crystal, symmetry, case, theory, remark, surface energy σ [J m-2]
SrLaNiRuO6, Pc, (10-2) slab, DFT (r2SCAN), may be polar, 1.37
CoSi15N32, R-3, (0001) slab, DFT (r2SCAN), -, 4.02